r²SCAN+U and HSE06 gives Cr₂F₂OSe₂Sr₂ (space group I4/mmm) a low-frequency dielectric constant of 13.5.